DFT results

Task: estimate the rev-vdW-DF2 result for Au2CuSn in R3m.
Answer: average volume per atom 19 Å^3/atom

Task: estimate the vdW-DF-cx result for monoclinic Cs2LaBiTe4 in P2/m, No. 10.
Answer: average volume per atom 42 Å^3/atom